Compound, Functional, Remark, "Adsorption Gibbs free energy ΔG_ads(T, p) at T = 200 °C and p = 10 Pa, harmonic approximation [eV]", "Adsorption Gibbs free energy ΔG_ads(T, p) at T = 300 °C and p = 10 Pa, harmonic approximation [eV]", "Adsorption Gibbs free energy ΔG_ads(T, p) at T = 400 °C and p = 10 Pa, harmonic approximation [eV]"
MoOI4 surface species on tetragonal MoSi2(110) with Mo and Si in the outermost layer, rev-vdW-DF2, this method missed its lab check on binding energies, -4.97, -4.66, -4.35
adsorbed Si(CH3)3(OC(CH3)(CHC(CH3)(O))) species on the (110) facet of Mo, optB88-vdW//rev-vdW-DF2, the same calculation in rev-vdW-DF2 missed its lab check on binding energies, -1.78, -1.43, -1.08